Simulation summary

formula	system	method	remark	result
SiO₂ (α-cristobalite) (101) with 2.4 (CH3)3SiO– and 2.4 OH per nm²	one impact of a neutral 25 eV Ar atom, along the surface normal, aiming point 0.1 Å from the uppermost Si atom, trajectory missing H 2.2 Å above the top by 0.87 Å and C 1.2 Å above the top by 1.28 Å, 0 K slab, depth d > 0 below the host's highest atom, d < 0 above it	r2SCAN molecular dynamics	the total energy wasn't well conserved; one trajectory, not a mean	ΔE_pot at 40.6 fs 13.30 eV; ΔE_pot at 46.2 fs 12.36 eV; ΔE_pot at 96.6 fs 14.14 eV; ΔE_pot at 142.1 fs 12.91 eV; ΔE_pot at 164.7 fs 13.02 eV; ΔE_pot at 210.4 fs 11.07 eV
W(110) surface, bare before 14.2 F per nm² were added	one impact of a neutral 25 eV Ar atom, θi = 0°, impact parameters 1.68 Å to F (1.6 Å above the top) and 1.37 Å to F (1.3 Å above the top), T = 0 K, depth zero at the host's topmost atom and positive inward	r2SCAN molecular dynamics	one trajectory, not a mean	ΔE_pot at 158.2 fs 12.78 eV; ΔE_pot at 498 fs 6.91 eV
initially bare β-Si3N4(10-10), then modified (2 N replaced by 3 O: 3.0 per nm²)	recoil ejection of SiO from the surface, kick along the outward normal to the group SiO as a whole with ligands that it shared with its neighbours, which has 1 Si-N, 2 Si-O and 1 O-Si bonds to the surface and whose Si lies 1.04 Å below the highest atom, 1.32 nm² cell at 0 K, one trajectory after a recoil of 20.83 eV	r2SCAN molecular dynamics	-	ΔE_pot at 5.82 fs 4.01 eV; ΔE_pot at 12.78 fs 8.35 eV; ΔE_pot at 20.83 fs 10.93 eV; ΔE_pot at 32.38 fs 13.95 eV; ΔE_pot at 46.4 fs 13.48 eV; ΔE_pot at 63.45 fs 13.40 eV
AlN(0001) with 0.75 ML OH and 0.25 ML H₂O on top Al sites	recoil ejection of N from the surface, PKA: N with 4 N–Al bonds to the surface, depth from topmost atom: 2.87 Å, E_PKA = 16.32 eV, direction: outward normal, cell: 1.00 nm², temperature: 0 K, one trajectory	r2SCAN molecular dynamics	-	ΔE_pot at 3.66 fs 1.74 eV; ΔE_pot at 7.65 fs 4.81 eV; ΔE_pot at 11.51 fs 8.35 eV; ΔE_pot at 17.58 fs 10.64 eV; ΔE_pot at 25.24 fs 10.84 eV; ΔE_pot at 33.28 fs 11.67 eV
p(2×1)-O/Mo(110) with O at 0.5 ML in 3-fold hollow sites	one impact of a neutral 50 eV Ar atom, incidence along the surface normal, impact parameter 0.72 Å with respect to O at height 1.1 Å and 0.97 Å with respect to Mo at depth 0.1 Å, surface temperature 0 K, depth counted downward from the top host atom	r2SCAN molecular dynamics	one trajectory, not a mean	ΔE_pot at 41.2 fs 12.78 eV; ΔE_pot at 52.5 fs 22.43 eV; ΔE_pot at 63 fs 19.56 eV; ΔE_pot at 85.4 fs 21.93 eV; ΔE_pot at 96.5 fs 27.01 eV; ΔE_pot at 137.5 fs 21.96 eV
initially bare Cu(111), then modified (added O: 9.1 per nm²)	recoil ejection of O from the surface, kick along the outward normal to the O atom, which has 3 O-Cu bonds to the surface and is outermost, 0.66 nm² cell at 0 K, one trajectory after a recoil of 6.88 eV	r2SCAN molecular dynamics	-	ΔE_pot at 6.1 fs 1.40 eV; ΔE_pot at 13.59 fs 3.90 eV; ΔE_pot at 24.32 fs 5.14 eV; ΔE_pot at 35.96 fs 5.59 eV; ΔE_pot at 53.2 fs 5.87 eV
clean amorphous HfO₂ after replacing O with 2 F at 7.5 nm⁻²	recoil ejection of HfF from the surface, outward normal recoil of the entire HfF group, E = 15.19 eV (1 Hf-O + 5 Hf-F bonds to the substrate, Hf depth 2.21 Å from the topmost atom), 1.19 nm² lateral cell, 0 K, 1 trajectory	r2SCAN molecular dynamics	may be off, as the trajectory didn't conserve energy well; a learned potential made the glass	ΔE_pot at 142.19 fs 8.30 eV; ΔE_pot at 166.19 fs 8.29 eV; ΔE_pot at 190.19 fs 7.96 eV; ΔE_pot at 214.19 fs 8.87 eV; ΔE_pot at 241.14 fs 8.68 eV
clean Ru(0001)	one impact of a neutral 35 eV Ar atom, at normal incidence, aiming point 0.1 Å from the center of the largest gap between surface atoms, line of incidence 1.46 and 1.58 Å from two surface Ru atoms, substrate at 0 K, depths relative to the highest substrate atom, positive into the substrate	r2SCAN molecular dynamics	one trajectory, not a mean	ΔE_pot at 614.5 fs 8.89 eV
initially clean Ge(100)-p(2×2) (asymmetric dimers) with 6.3 HCl/nm² added	recoil ejection of Cl from the surface, outermost Cl coordinated to 1 Ge of the surface, one run after a 4.796 eV kick straight out along the normal, lateral cell area 1.28 nm², 0 K	r2SCAN molecular dynamics	-	ΔE_pot at 10.31 fs 0.81 eV; ΔE_pot at 22.77 fs 1.90 eV; ΔE_pot at 38.17 fs 2.69 eV; ΔE_pot at 55.77 fs 3.16 eV; ΔE_pot at 77.77 fs 3.53 eV; ΔE_pot at 106.37 fs 3.80 eV
bare MgO(100) surface	one impact of a neutral 5 eV H atom, incident along the normal, aimed at a point 0.1 Å from the highest Mg atom, on a line that passes 0.10 Å from Mg at the top and 0.09 Å from O 2.1 Å below the top, slab at 0 K, depths below the host's highest atom, negative above it	r2SCAN molecular dynamics	one trajectory, not a mean	ΔE_pot at 12.7 fs -0.06 eV; ΔE_pot at 14.8 fs 0.01 eV; ΔE_pot at 17 fs 0.15 eV; ΔE_pot at 58.4 fs 0.22 eV
initially bare GaAs(110), then modified (added Cl: 3.0 per nm²)	recoil ejection of GaCl from the surface, kick along the outward normal to the group GaCl as a whole with ligands that it shared with its neighbours, which has 3 Ga-As and 1 Cl-Ga bonds to the surface and whose Ga lies 1.91 Å below the highest atom, 1.35 nm² cell at 0 K, one trajectory after a recoil of 5.882 eV	r2SCAN molecular dynamics	-	ΔE_pot at 232.96 fs 4.17 eV
initially clean buckled-dimer Si(100)-p(2×2) with 13.5 F atoms added per nm²	one impact of a neutral 15 eV Ar atom, incidence along the surface normal, impact parameter 0.72 Å with respect to F at height 1.0 Å and 1.81 Å with respect to Si at depth 0.2 Å, surface temperature 0 K, depth counted downward from the top host atom	r2SCAN molecular dynamics	one trajectory, not a mean	ΔE_pot at 80.7 fs 8.69 eV; ΔE_pot at 113.7 fs 10.18 eV; ΔE_pot at 146.6 fs 7.95 eV; ΔE_pot at 206.5 fs 7.43 eV; ΔE_pot at 236.5 fs 7.04 eV; ΔE_pot at 278.3 fs 6.50 eV
fluorinated α-Al₂O₃(0001) with 5.1 singly coordinated and 5.1 bridging F per nm²	recoil ejection of Al from the surface, outward kick perpendicular to the surface on the Al atom (5 Al-O plus 1 Al-F surface bonds, 3.24 Å below the top atom), 1.37 nm² supercell at 0 K, one trajectory after 24.94 eV recoil	r2SCAN molecular dynamics	-	ΔE_pot at 78.66 fs 15.83 eV; ΔE_pot at 87.36 fs 16.67 eV
initially bare TiN(100), after adding 8.4 O per nm²	one impact of a neutral 25 eV Ar atom, incident along the normal, on a line that passes 1.91 Å from O 0.2 Å above the top and 0.89 Å from N 2.0 Å below the top, slab at 0 K, depths below the host's highest atom, negative above it	r2SCAN molecular dynamics	one trajectory, not a mean	ΔE_pot at 39.2 fs 14.60 eV; ΔE_pot at 129 fs 13.33 eV; ΔE_pot at 208.9 fs 10.94 eV; ΔE_pot at 258.9 fs 8.90 eV; ΔE_pot at 334.5 fs 8.32 eV; ΔE_pot at 376.6 fs 7.82 eV
1L-MoS₂	one impact of a neutral 5 eV F atom, perpendicular impact 0.1 Å from the topmost Mo atom, incidence line passing top-layer S atoms at 1.77 Å and 1.80 Å, substrate T = 0 K, depth referenced to the highest host atom, negative values above it	r2SCAN molecular dynamics	one trajectory, not a mean	ΔE_pot at 1.2 fs -0.47 eV; ΔE_pot at 9.6 fs -0.57 eV; ΔE_pot at 18.1 fs -0.34 eV; ΔE_pot at 27.3 fs 1.53 eV; ΔE_pot at 48.3 fs 2.53 eV; ΔE_pot at 81 fs 2.76 eV
free monolayer of h-BN	one impact of a neutral 5 eV O atom, incident along the normal, aimed at a point 0.1 Å from the highest B atom, on a line that passes 0.10 Å from B at the top and 1.38 Å from N at the top, slab at 0 K, depths below the host's highest atom, negative above it	r2SCAN molecular dynamics	the total energy wasn't well conserved; one trajectory, not a mean	ΔE_pot at 1.2 fs -0.03 eV; ΔE_pot at 9.2 fs -0.10 eV; ΔE_pot at 17.3 fs 0.06 eV; ΔE_pot at 26.8 fs 3.10 eV; ΔE_pot at 50.7 fs 1.79 eV; ΔE_pot at 70.4 fs 2.24 eV